Simulation summary

r2SCAN+rVV10 with HSE06 band edges predicts that the Vac_{Se} defect in gray Se (at the chemical potential limit most favorable to the defect) (remark: From another starting structure this defect rearranged the whole cell, so a lower form exists, its energies are upper limits, and its levels may be wrong) has a formation energy (E_F = E_g/2) of 1.10 eV.
r2SCAN with HSE06 band edges gives the N_{O} defect in CaGaO(BO₃) [Ccc2, #37] (8d site (0.2, 0.36, 0.32)) an emission linewidth at 300 K for electron capture by the 0 charge state of 0.82 eV.